Formula & Space group & System & Method & Remark & Highest phonon wavenumber at q = 0 (without LO–TO splitting) [cm-1] \\
\hline
Ca3AlAsO3 & P63/mmc & - & MACE-MPA-0 (machine-learned potential) & without LO-TO splitting & 924 \\
copper(I) tetracyanoborate & #215 & -4.5% uniaxial strain along [001], other dimensions held & HSE & without LO-TO splitting & 2399 \\
Ba2IrAuN & #123 & - & SevenNet-0 (machine-learned potential) & without LO-TO splitting & 781 \\
Ti2VWN2 & P4mm & - & PET-MAD-S 1.6 (machine-learned potential) & without LO-TO splitting & 524 \\